Calculated properties

Compound	Space group	System	Method	Result
Ge7Si	C2/m, monoclinic	-0.5% biaxial strain in the (001) plane	PET-OMAD-S (machine-learned potential)	energy relative to the unstrained cell 0.469 meV/atom; mean in-plane stress, positive in tension -0.695 GPa
SnGeTe2	R-3m, rhombohedral	+2.25% shear strain between [1-100] and [0001]	DFT (PBE)	energy relative to the unstrained cell 2.396 meV/atom; shear stress 1.128 GPa
lithium niobite (LiNbO2)	-	-2% biaxial strain in the (11-20) plane	optB88-vdW	hole mass (harmonic mean over directions) 0.628 m_e
Li3CrS4	P-43m, cubic	-	BLYP	computed band gap 0.00 eV
Pd2Au2In3Sn	Amm2, orthorhombic	-	DFT (LDA)	energy of formation -0.35 eV per atom
Ge3Si2C	Imm2, orthorhombic	at 15 GPa	DFT (PBEsol)	density of states within about 0.2 eV of the Fermi level 0.120 states/eV per atom
BaPd2CTe	P4mm, tetragonal	-1% biaxial strain in the (001) plane	DFT (PBEsol)	volume 20.4 Å³ per atom
BAlN2	P3m1	-	DFT (PBEsol)	lowest optical phonon at the zone centre (negative if imaginary) 157.0 cm⁻¹